{"compound": "(Zn, Hf)-codoped w-AlN with Zn on 16.7% and Hf on 16.7% of cation sites", "system": "(0001) film, 0% epitaxial strain, one Al32Zn8Hf8N48 SQS supercell", "method": "r2SCAN+rVV10", "density [g/cm³]": 5.337, "effective polar phonon frequency (perpendicular to c) [cm-1]": 592, "effective polar phonon frequency (along c) [cm-1]": 480}
{"compound": "wurtzite-structure ZnS with 25% of its cation sites occupied by Cd", "system": "fully relaxed, single Zn36Cd12S48 SQS", "method": "r2SCAN+rVV10", "density [g/cm³]": 4.390, "effective polar phonon frequency (perpendicular to c) [cm-1]": 266, "effective polar phonon frequency (along c) [cm-1]": 261}